Task: estimate the r²SCAN+U result for Rb2NaMoF6 [Fm-3m].
Answer: magnetic moment 0.30 μB/atom